Simulation summary

compound, symmetry, method, remark, E_form [eV atom⁻¹]
TiTa2NbGe4, I-4m2, DFT (PBE), doubtful: it includes the strain energy of another functional's geometry, -0.10